DFT results

pristine copper (111) substrate, Cl atom (in ClMoO2; bonded to Mo) of the adsorbed product of the step MoO2Cl2 → MoO2Cl* + Cl*, at a coverage of 1.14/nm² by r2SCAN on r2SCAN+rVV10 geometries (remark: the product may have lower forms) => ground-state q_Bader(Cl) -0.52 e, final-state Bader charge of Cl, including the core-hole charge 0.03 e, adsorbate Bader electron gain in the core-hole state (overstates charge transfer) 0.81
3C-SiC [F-43m], Na on Si's site, neutral, 3 unpaired electrons by PBEsol (remark: from a small supercell, whose images affect the defect strongly) => Na–C distance to the 4 nearest C neighbors 2.20 angstrom, Na–C bond-stretching force constant (4 nearest C neighbours) 5.2 eV/Å²
adsorbed cyclo-C(CH2CH3)CHCH(O)CHCH on the (10-11) surface of ruthenium by rev-vdW-DF2 => smallest bond length between C of the adsorbate and Ru of the surface 2.13 angstrom, smallest bond length between O of the adsorbate and Ru of the surface 2.08 angstrom, maximum C-C bond length within the adsorbate 1.53 angstrom, carbon–oxygen bond length in the adsorbate 1.45 angstrom
solid In(C9H15N2)(Me)2 (C9H15N2 has SMILES CC(C)(C)NCc1ccc[n-]1), molecular crystal, SG P21/c, 4 f.u./primitive cell, hypothetical packing modeled on the Al analog by rev-vdW-DF2 (remark: the real compound may be bridged, and far less volatile) => ρ 1.500 g/cm³, cell edge length parallel to the unique axis 12.758 angstrom
a-SiO2 with OH coverage of 4.1 nm⁻², surface O atom (bonded to H and Si, and to Hf of the adsorbate; donating an H bond to O; 0.4 Å below the adsorbate-free surface's top heavy atom; one of 2 alike) beside intact adsorbed HfI4, at a coverage of 0.69/nm² by PBEsol ΔSCF on r2SCAN+rVV10 geometries (remark: its lab check passed, but had no case like this; one small patch, and a learned potential made the glass; the surface is metastable, as it has a lower form) => O 1s XPS peak position on a binding-energy scale zeroed at the adsorbate-free surface's vacuum level and calibrated with one measured line 538.47 eV, O 1s binding energy shift relative to the substrate peak 0.31 eV
hydroxyl-covered (0001) face of alpha-Al2O3 with 15.3 bridged OH groups/nm², band of the bend of OH bonded to two Al (the 2nd highest in wavenumber of 3 such; 2 modes per cell) at the reacting site before the step O-H* + SiCl4 → O-SiCl3* + HCl, simulation cell of 1.4 nm² by PBEsol (remark: not checked against measurements; less sure, as it couples to atoms that were held; rough, from few k-points) => IR band intensity per simulation cell (sum over both field directions parallel to the surface) 320 km/mol
monoclinic HfO2, Os replacing Hf, μ_tot(q = +3) = 1 μB, μ_tot(q = +2) = 2 μB by r2SCAN => mass-weighted lattice relaxation ΔQ between the +3 and +2 charge states 1.90 amu^½ Å, maximum atomic displacement between charge states +3 and +2 0.09 angstrom
subsurface interstitial H under the Sc-terminated ScSi(010) surface, axes c < a < b, 1.7 H atoms/nm², most stable site 2.15 to 4.3 Å deep by rev-vdW-DF2 (remark: this method missed its lab check on pure metals) => H solution energy relative to half a gas-phase H2 molecule (negative if exothermic) -0.22 eV, energy relative to adsorbed H 0.12 eV
the reactant complex of the gas-phase reaction Si(CH3)3(OCH3) + Si(NH2)(OSiH3)3 → Si(CH3)3(NH2) + Si(OCH3)(OSiH3)3, singlet; second reactant: a molecular model of an amino group on oxide; surface modeled: silicon oxynitride by PBE0-D3(BJ)//ωB97X-D3(BJ) (remark: not checked against measurements) => ΔH_298 with respect to the isolated reactants -31.0 kJ/mol
Si0.5Ge0.5(100)(2×1) with one Cl per dimer atom, etch step (*Ge)(*Si)SiCl2 + HCl(g) → (*Si)SiCl3 + *GeH (HCl breaking the Si-Ge back bond; once the site has reacted with 1 HCl), cell area 1.22 nm² by HSE06-D3(BJ)//r2SCAN+rVV10 (remark: not checked against measurements; includes the strain of a crowded layer; one random arrangement of the alloy; other bonds change too) => reaction energy relative to the separated reactants 0.83 eV
zircon-type HfSiO4, Al replacing Si, charge 0, spin 1/2, about Cs symmetry, nucleus: Al with 4 O at 1.70 to 1.82 Å, part of the defect, 1.82 Å from the atom with the most spin by PBEsol on HSE06 geometries (remark: a lower, rearranged state exists) => integrated spin magnetization in the atom's Voronoi volume -0.006 electrons
Te–Te pair (neutral atoms, isolated), head-on impact, CM-frame energies, lowest electronic state obtained by scalar-relativistic PBE0 (remark: not checked against measurements) => distance of closest approach at 1000 eV 0.744 angstrom, distance of closest approach at 3000 eV 0.534 angstrom
F-covered NiAl(110) at a coverage of 4.3 F atoms/nm², starting from the clean surface, removal of one surface atom as AlF3(g), cell area 0.92 nm² by rev-vdW-DF2//r2SCAN+rVV10 (remark: not checked against measurements; a rebuilt layer, which a real surface needn't reach; an upper bound) => minimum removal energy over the sites sampled, any ligands coming from the surface 2.39 eV
Cu_4 cluster on Si(100)-(2×1) with Cl on both dimer atoms, one apiece, most favorable adsorption geometry found, cluster unreacted with the surface by r2SCAN+rVV10 (remark: this method missed its lab check; an atom lies within the surface; rests on an intact structure that is metastable against reacting with the surface) => average adatom–adatom binding energy per atom of the cluster, isolated-adatom reference (positive = attractive) 0.60 eV, E_detach (one atom to an isolated adatom) 0.80 eV, ΔE per atom relative to bulk metal 1.32 eV, average binding energy per atom of the supported cluster, free-atom reference (positive = bound) 2.82 eV, fragmentation energy, N → 2 + 2 atoms, both fragments adsorbed 1.07 eV
orthorhombic TiOsSi [#46], geometry optimized at the r²SCAN level, axis convention c < a < b by PBEsol + Boltzmann transport with a constant mean free path (remark: the same calculation in r2SCAN missed its lab check; a component's sign depends on the scattering that is assumed; so anisotropic that a polycrystal's value can lie far from the mean) => weak-field ordinary Hall coefficient at 295 K with the magnetic field along the a axis 2.30 ×10⁻¹⁰ m³/C, ordinary Hall effect (OHE) coefficient in a weak b-axis magnetic field at 295 K (negative for electrons) 4.71 ×10⁻¹⁰ m³/C, low-field ordinary R_H (295 K, H ∥ c) -8.84 ×10⁻¹⁰ m³/C, low-field ordinary Hall constant at 295 K, averaged over field directions (positive if hole-like) -0.609 ×10⁻¹⁰ m³/C
splitting of CCHCHCHCHCO* into co-products CHCHCHCHC* and CO* on the (111) face of rhodium by optB88-vdW//rev-vdW-DF2 (remark: not checked against measurements) => reaction energy with each species adsorbed separately -0.68 eV
hydroxylated monoclinic ZrO2(-111) with 4.5 bridging OH nm⁻², HfCl4 adsorbed on a full inhibitor layer of (dimethylamino)trimethylsilane (bound by SiMe3(NMe2) + H* → SiC3H9* + C2H7N; 3.0 per nm²), supercell area of 1.33 nm² by transition-state theory on optB88-vdW//r2SCAN+rVV10 (remark: not checked against measurements; with estimated vibrations) => 150 °C rate constant for desorption as the intact molecule, as log10(k/s⁻¹) 12.3
H-terminated Ge(110) (one H per surface Ge atom), etch step (*Ge)(*GeH)2GeH + MeOH(g) → (*Ge)(*GeH)2Ge(OCH3) + H2(g) (MeOH replacing H), in-plane cell area of 1.36 nm² by transition-state theory on HSE06-D3(BJ)//r2SCAN+rVV10 (remark: r2SCAN+rVV10 missed its lab check on barriers) => log₁₀[r(1 Torr, 25 °C)/s⁻¹] for reaction from the gas phase (r per free site) -23.3, log₁₀[r(1 Torr, 250 °C)/s⁻¹] for reaction from the gas phase (r per free site) -12.3, log₁₀[r(1 Torr, 600 °C)/s⁻¹] for reaction from the gas phase (r per free site) -6.3, log10 of the rate constant in s⁻¹ for passage from the adsorbed state through the TS at 25 °C -16.6, log10 of the rate constant in s⁻¹ for passage from the adsorbed state through the TS at 250 °C -4.5
the fourth transition state in the aqueous cleavage of the Ge-O bond of GeF3-OSiH3 (a cluster model of SiGe's oxide) by water, 3 further explicit waters, in pure water, associative path; at this point: Ge-O breaks by ωB97M-V/SMD//B3LYP-D4 => WBI of the Ge–O bond to the leaving group 0.08, IAO partial charge of the central Ge 1.86 e, leaving-oxygen IAO charge -0.87 e
bismuth-doped SnO2 (space group P42/mnm) with 6.25% of the tin substituted (1.7×10²¹ dopant atoms/cm³), periodic charge-neutral doping, pristine r2SCAN lattice constants, SOC not included by r2SCAN (remark: not checked against measurements; its carriers are neither clearly free nor bound) => computed ⟨E⟩ − E_v of the majority-spin impurity band in the bandgap 1.46 eV, computed low-energy edge of the spin-majority impurity band (IB) in the forbidden gap, measured from the VB top 0.86 eV, computed highest energy of the dopant-induced gap band in the majority spin channel with respect to the VBM 1.61 eV, occupation of the spin-up (majority) impurity band in the bandgap 89 %, in-gap IB weight on Bi (majority spin, ↑) 31 %, in-gap IB weight on the NN atoms of Bi (majority spin, ↑) 48 %
F adsorbed on free-standing monolayer 1T-ZrSe2 by HSE06 (remark: such sites, shapes and spins missed their lab check) => spin magnetic moment per supercell, charge state +1 0.0 Bohr magnetons, separation between the F atom and its closest neighbour, Zr, for q = +1 1.95 angstrom, vertical distance of F above the outermost atomic plane, charge +1 0.76 angstrom, Bader charge of the F atom in charge state +1 -0.71 e, spin magnetic moment per supercell, charge state -1 0.0 Bohr magnetons, separation between the F atom and its closest neighbour, Zr, for q = -1 1.93 angstrom
gaseous C2F3, name: trifluorovinyl radical by ωB97X-D3(BJ) => Hirshfeld q_min(F) -0.05 e, most positive Hirshfeld charge on a single F atom -0.02 e, Hirshfeld q_min(C) 0.01 e, most positive Hirshfeld charge on a single C atom 0.10 e, minimum stockholder (Hirshfeld) spin population at an individual F atom -0.01, maximum Hirshfeld spin population on a single F atom 0.14
parallel bilayer of MoSi2N4 midway between AbBcBbA BcCaCcB and AbBcBbA CaAbAaC stacking, notation starts at the bottom, capitals mark anions, charge added by symmetric dual gating, carriers thermalized at 300 K, structure kept fixed by r2SCAN+rVV10 (remark: not checked against measurements) => electronic free energy relative to AbBcBbA BcCaCcB stacking with 3×10¹³ holes per cm² 12.60 meV per unit cell, electronic free energy relative to AbBcBbA BcCaCcB stacking with 1×10¹³ holes per cm² 12.63 meV per unit cell, electronic free energy relative to AbBcBbA BcCaCcB stacking with 0.3×10¹³ holes per cm² 12.57 meV per unit cell, electronic free energy relative to AbBcBbA BcCaCcB stacking with no carriers 12.51 meV per unit cell, electronic free energy relative to AbBcBbA BcCaCcB stacking with 0.3×10¹³ electrons per cm² 12.58 meV per unit cell, electronic free energy relative to AbBcBbA BcCaCcB stacking with 1×10¹³ electrons per cm² 12.60 meV per unit cell
bare Pt(111), C atom (in C5H5Ru; bonded to H, 2 C and Ru; one of 5 alike) of the adsorbed product of the step RuCp2 → Ru(C5H5)* + C5H5*, coverage 0.94 per nm² by r2SCAN on r2SCAN+rVV10 geometries (remark: the program warned about the relaxation's electronic state; the product may have lower forms) => ground-state q_Bader(C) -0.11 e, final-state Bader charge of C, including the core-hole charge -1.22 e, adsorbate Bader electron gain in the core-hole state (overstates charge transfer) 0.87, highest minus lowest initial-state C 1s core-level shift (CLS) among like atoms 0.12 eV